{"compound": "the second intermediate in the aqueous cleavage of the Sn-O bond of Sn(OH)3-OSn(OH)3 (a cluster model of SnO2) by HO2⁻ (keeping its O-O bond)", "system": "3 further explicit waters, etchant at 1 mol/L, a path on which the metal first binds the new group; at this point: with the bond whole and a new group other than water on the metal", "method": "B3LYP-D4/C-PCM", "interatomic distance r(Sn-O) for the bond to the departing group [Å]": 2.070}
{"compound": "second transition state in the aqueous cleavage of the Sn-O bond of Sn(OH)3-OZn(OH)(H2O)2 (a cluster model of an oxide of In, Ga, Zn or Sn, such as IGZO or ITO) by HF", "system": "3 further explicit waters, etchant at 1 mol/L, a path on which the metal first binds the new group; at this point: 2 H transfers", "method": "B3LYP-D4/C-PCM", "interatomic distance r(Sn-O) for the bond to the departing group [Å]": 2.313, "unsigned wavenumber of the imaginary mode [cm-1]": 634}
{"compound": "1st TS for Sn-O cleavage with H2PO4⁻(aq) as the etching species and the Sn(OH)3-OSn(OH)3 cluster standing in for SnO2", "system": "3 further explicit waters, etchant at 1 mol/L, a path on which the metal first binds the new group; at this point: Sn-O forms", "method": "B3LYP-D4/C-PCM", "interatomic distance r(Sn-O) for the bond to the departing group [Å]": 2.059, "unsigned wavenumber of the imaginary mode [cm-1]": 64, "tin–oxygen separation along the forming bond [Å]": 2.918, "entering group–reaction centre–leaving group angle [degrees]": 72}
{"compound": "second transition state in the aqueous cleavage of the Sn-O bond of Sn(OH)3-OSn(OH)2CH3 (a cluster model of a tin-oxo resist) by HF with H3O⁺", "system": "3 further explicit waters, etchant at 1 mol/L, its parts already together, a path on which the metal first binds the new group; at this point: 2 H transfers", "method": "B3LYP-D4/C-PCM", "interatomic distance r(Sn-O) for the bond to the departing group [Å]": 2.064, "unsigned wavenumber of the imaginary mode [cm-1]": 287}
{"compound": "gaseous Sn(O)H", "system": "name: hydridooxotin", "method": "ωB97X-D3(BJ)", "r(Sn-O) [Å]": 1.939, "r(Sn-H) [Å]": 1.767, "angle H-Sn-O [degrees]": 92}
{"compound": "first intermediate in the aqueous cleavage of the Sn-O bond of Sn(OH)3-OSi(OH)3 (a cluster model of a silicate of Sn) by H2O2 (keeping its O-O bond)", "system": "3 further explicit waters, etchant at 1 mol/L, a path on which the metal first binds the new group; at this point: with the bond whole and a new group other than water on the metal", "method": "B3LYP-D4/C-PCM", "interatomic distance r(Sn-O) for the bond to the departing group [Å]": 2.023}
{"compound": "third transition state in the aqueous cleavage of the Sn-O bond of Sn(OH)3-OSn(OH)3 (a cluster model of SnO2) by HO2⁻ (keeping its O-O bond)", "system": "3 further explicit waters, etchant at 1 mol/L, a path on which the metal first binds the new group; at this point: Sn-O breaks", "method": "B3LYP-D4/C-PCM", "interatomic distance r(Sn-O) for the bond to the departing group [Å]": 3.368, "unsigned wavenumber of the imaginary mode [cm-1]": 46}
{"compound": "second transition state in the aqueous cleavage of the Sn-O bond of Sn(OH)3-OGa(OH)2(H2O) (a cluster model of an oxide of In, Ga, Zn or Sn, such as IGZO or ITO) by oxalic acid", "system": "3 further explicit waters, etchant at 1 mol/L, a path on which the metal first binds the new group; at this point: Sn-O forms", "method": "B3LYP-D4/C-PCM", "interatomic distance r(Sn-O) for the bond to the departing group [Å]": 2.070, "unsigned wavenumber of the imaginary mode [cm-1]": 66, "tin–oxygen separation along the forming bond [Å]": 3.072, "entering group–reaction centre–leaving group angle [degrees]": 55}
{"compound": "gaseous Sn(OH)3", "system": "name: trihydroxotin", "method": "ωB97X-D3(BJ)", "distance from central Sn to ligand O [Å]": 1.968, "angle between two Sn–O bonds [degrees]": 106}
{"compound": "transition state in the aqueous cleavage of the Sn-O bond of Sn(OH)3-OSn(OH)3 (a cluster model of SnO2) by water", "system": "4 further explicit waters, in pure water, hydrolysis; at this point: Sn-O breaks", "method": "B3LYP-D4/C-PCM", "interatomic distance r(Sn-O) for the bond to the departing group [Å]": 3.116, "unsigned wavenumber of the imaginary mode [cm-1]": 86}
{"compound": "the first transition state in the aqueous cleavage of the Sn-O bond of Sn(OH)3-OSn(OH)3 (a cluster model of SnO2) by F⁻", "system": "3 further explicit waters, etchant at 1 mol/L, a path on which the metal first binds the new group; at this point: Sn-F forms and 2 H transfers", "method": "B3LYP-D4/C-PCM", "interatomic distance r(Sn-O) for the bond to the departing group [Å]": 2.165, "unsigned wavenumber of the imaginary mode [cm-1]": 68, "tin–fluorine separation along the forming bond [Å]": 2.954, "entering group–reaction centre–leaving group angle [degrees]": 87}
{"compound": "second intermediate in the aqueous cleavage of the Sn-O bond of Sn(CH3)(OH)2-OSn(OH)2CH3 (a cluster model of a tin-oxo resist) by H2PO4⁻", "system": "3 further explicit waters, etchant at 1 mol/L, a path on which the metal first binds the new group; at this point: with the bond whole and a new group other than water on the metal", "method": "B3LYP-D4/C-PCM", "interatomic distance r(Sn-O) for the bond to the departing group [Å]": 2.096}
{"compound": "intermediate in the aqueous cleavage of the Sn-O bond of Sn(OH)3-OGa(OH)2(H2O) (a cluster model of an oxide of In, Ga, Zn or Sn, such as IGZO or ITO) by HF", "system": "3 further explicit waters, etchant at 1 mol/L, a path on which the metal first binds the new group; at this point: with the bond whole and a new group other than water on the metal", "method": "B3LYP-D4/C-PCM", "interatomic distance r(Sn-O) for the bond to the departing group [Å]": 2.154, "Sn-F bond length (entering group) [Å]": 2.019, "angle between the newly bound group and the leaving group at the reaction center [degrees]": 172}
{"compound": "the second transition state in the aqueous cleavage of the Sn-O bond of Sn(OH)3-OSn(OH)3 (a cluster model of SnO2) by HF2⁻", "system": "no further explicit waters, etchant at 1 mol/L, a path on which the metal first binds the new group; at this point: Sn-O breaks and H transfer", "method": "B3LYP-D4/C-PCM", "interatomic distance r(Sn-O) for the bond to the departing group [Å]": 3.157, "unsigned wavenumber of the imaginary mode [cm-1]": 79}
{"compound": "1st TS for Sn-O cleavage with HF2⁻(aq) as the etching species and the Sn(OH)3-OSn(OH)3 cluster standing in for SnO2", "system": "1 further explicit water, etchant at 1 mol/L, a path on which the metal first binds the new group; at this point: Sn-F forms", "method": "B3LYP-D4/C-PCM", "interatomic distance r(Sn-O) for the bond to the departing group [Å]": 1.968, "unsigned wavenumber of the imaginary mode [cm-1]": 73, "tin–fluorine separation along the forming bond [Å]": 3.064, "entering group–reaction centre–leaving group angle [degrees]": 77}
{"compound": "intermediate in the aqueous cleavage of the Sn-O bond of Sn(OH)3-OSn(OH)3 (a cluster model of SnO2) by acetic acid", "system": "3 further explicit waters, etchant at 1 mol/L, a path on which the metal first binds the new group; at this point: with the bond whole and a new group other than water on the metal", "method": "B3LYP-D4/C-PCM", "interatomic distance r(Sn-O) for the bond to the departing group [Å]": 2.097}
{"compound": "transition state in the aqueous cleavage of the Sn-O bond of Sn(OH)2F-OSn(OH)3 (a cluster model of SnO2) by OH⁻", "system": "3 further explicit waters, etchant at 1 mol/L, hydrolysis; at this point: Sn-O breaks", "method": "B3LYP-D4/C-PCM", "interatomic distance r(Sn-O) for the bond to the departing group [Å]": 2.997, "unsigned wavenumber of the imaginary mode [cm-1]": 86}
{"compound": "transition state in the aqueous cleavage of the Sn-O bond of Sn(OH)3-OGa(OH)2(H2O) (a cluster model of an oxide of In, Ga, Zn or Sn, such as IGZO or ITO) by acid hydrolysis with H3O⁺", "system": "3 further explicit waters, etchant at 1 mol/L, hydrolysis; at this point: Sn-O breaks and H transfer", "method": "B3LYP-D4/C-PCM", "interatomic distance r(Sn-O) for the bond to the departing group [Å]": 3.338, "unsigned wavenumber of the imaginary mode [cm-1]": 60}
{"compound": "the second transition state in the aqueous cleavage of the Sn-O bond of Sn(OH)3-OGa(OH)2(H2O) (a cluster model of an oxide of In, Ga, Zn or Sn, such as IGZO or ITO) by HF", "system": "3 further explicit waters, etchant at 1 mol/L, a path on which the metal first binds the new group; at this point: Sn-O breaks", "method": "B3LYP-D4/C-PCM", "interatomic distance r(Sn-O) for the bond to the departing group [Å]": 3.049, "unsigned wavenumber of the imaginary mode [cm-1]": 99}
{"compound": "fourth transition state in the aqueous cleavage of the Sn-O bond of Sn(OH)3-OSn(OH)3 (a cluster model of SnO2) by HF2⁻", "system": "1 further explicit water, etchant at 1 mol/L, a path on which the metal first binds the new group; at this point: Sn-O breaks", "method": "B3LYP-D4/C-PCM", "interatomic distance r(Sn-O) for the bond to the departing group [Å]": 3.257, "unsigned wavenumber of the imaginary mode [cm-1]": 60}
{"compound": "reaction intermediate for Sn–O bond cleavage by H2PO4⁻ in the SnO2 cluster model Sn(OH)3-OSn(OH)3 in aqueous solution", "system": "3 further explicit waters, etchant at 1 mol/L, a path on which the metal first binds the new group; at this point: with the bond whole and a new group other than water on the metal", "method": "B3LYP-D4/C-PCM", "interatomic distance r(Sn-O) for the bond to the departing group [Å]": 2.170}
{"compound": "the third transition state in the aqueous cleavage of the Sn-O bond of Sn(OH)3-OSn(OH)3 (a cluster model of SnO2) by F⁻", "system": "1 further explicit water, etchant at 1 mol/L, a path on which the metal first binds the new group; at this point: Sn-O breaks", "method": "B3LYP-D4/C-PCM", "interatomic distance r(Sn-O) for the bond to the departing group [Å]": 3.309, "unsigned wavenumber of the imaginary mode [cm-1]": 56}
{"compound": "first transition state in the aqueous cleavage of the Sn-O bond of Sn(OH)3-OGa(OH)2(H2O) (a cluster model of an oxide of In, Ga, Zn or Sn, such as IGZO or ITO) by HF with H3O⁺", "system": "3 further explicit waters, etchant at 1 mol/L, its parts already together, a path on which the metal first binds the new group; at this point: Sn-F forms", "method": "B3LYP-D4/C-PCM", "interatomic distance r(Sn-O) for the bond to the departing group [Å]": 2.083, "unsigned wavenumber of the imaginary mode [cm-1]": 102, "tin–fluorine separation along the forming bond [Å]": 3.005, "entering group–reaction centre–leaving group angle [degrees]": 82}
{"compound": "first transition state in the aqueous cleavage of the Sn-O bond of Sn(OH)3-OSn(OH)3 (a cluster model of SnO2) by oxalic acid", "system": "3 further explicit waters, etchant at 1 mol/L, a path on which the metal first binds the new group; at this point: Sn-O forms and H transfer", "method": "B3LYP-D4/C-PCM", "interatomic distance r(Sn-O) for the bond to the departing group [Å]": 1.973, "unsigned wavenumber of the imaginary mode [cm-1]": 52, "tin–oxygen separation along the forming bond [Å]": 3.008, "entering group–reaction centre–leaving group angle [degrees]": 71}
{"compound": "second transition state in the aqueous cleavage of the Sn-O bond of Sn(OH)3-OSn(OH)3 (a cluster model of SnO2) by oxalic acid", "system": "3 further explicit waters, etchant at 1 mol/L, a path on which the metal first binds the new group; at this point: H transfer", "method": "B3LYP-D4/C-PCM", "interatomic distance r(Sn-O) for the bond to the departing group [Å]": 2.039, "unsigned wavenumber of the imaginary mode [cm-1]": 543}
{"compound": "intermediate formed during Sn–O scission of the SnO2 model cluster Sn(OH)3-OSn(OH)3 by aqueous HF", "system": "4 further explicit waters, etchant at 1 mol/L, a path on which the metal first binds the new group; at this point: with the bond whole and a new group other than water on the metal", "method": "B3LYP-D4/C-PCM", "interatomic distance r(Sn-O) for the bond to the departing group [Å]": 2.131, "Sn-F bond length (entering group) [Å]": 2.018, "angle between the newly bound group and the leaving group at the reaction center [degrees]": 89}
{"compound": "second transition state in the aqueous cleavage of the Sn-O bond of Sn(CH3)(OH)2-OSn(OH)2CH3 (a cluster model of a tin-oxo resist) by H2PO4⁻", "system": "3 further explicit waters, etchant at 1 mol/L, a path on which the metal first binds the new group; at this point: H transfer", "method": "B3LYP-D4/C-PCM", "interatomic distance r(Sn-O) for the bond to the departing group [Å]": 2.061, "unsigned wavenumber of the imaginary mode [cm-1]": 617}
{"compound": "gaseous Sn(OH)4", "method": "PBE0-D3(BJ)", "Sn-O bond distance, center to ligand [Å]": 1.945, "q_IAO of the central Sn [e]": 1.89, "atoms-in-molecules (AIM) charge of the central Sn atom [e]": 2.48}
{"compound": "second intermediate in the aqueous cleavage of the Sn-O bond of Sn(OH)3-OSn(OH)3 (a cluster model of SnO2) by NH2OH (by its O)", "system": "3 further explicit waters, etchant at 1 mol/L, a path on which the metal first binds the new group; at this point: with the bond whole and a new group other than water on the metal", "method": "B3LYP-D4/C-PCM", "interatomic distance r(Sn-O) for the bond to the departing group [Å]": 2.150}
{"compound": "the first transition state in the aqueous cleavage of the Sn-O bond of Sn(OH)3-OSn(OH)3 (a cluster model of SnO2) by Cl⁻", "system": "3 further explicit waters, etchant at 1 mol/L, a path on which the metal first binds the new group; at this point: Sn-Cl forms", "method": "B3LYP-D4/C-PCM", "interatomic distance r(Sn-O) for the bond to the departing group [Å]": 2.144, "unsigned wavenumber of the imaginary mode [cm-1]": 64, "tin–chlorine separation along the forming bond [Å]": 3.378, "entering group–reaction centre–leaving group angle [degrees]": 62}
{"compound": "first transition state in the aqueous cleavage of the Sn-O bond of Sn(OH)3-OIn(OH)2(H2O) (a cluster model of an oxide of In, Ga, Zn or Sn, such as IGZO or ITO) by HCl", "system": "3 further explicit waters, etchant at 1 mol/L, its parts already together, a path on which the metal first binds the new group; at this point: Sn-Cl forms", "method": "B3LYP-D4/C-PCM", "interatomic distance r(Sn-O) for the bond to the departing group [Å]": 2.131, "unsigned wavenumber of the imaginary mode [cm-1]": 69, "tin–chlorine separation along the forming bond [Å]": 3.284, "entering group–reaction centre–leaving group angle [degrees]": 69}
{"compound": "gaseous Sn(OMe)3⁺", "system": "singlet, cation of: trimethoxotin", "method": "ωB97X-D3(BJ)", "distance from central Sn to ligand O [Å]": 1.887, "angle between two Sn–O bonds [degrees]": 120}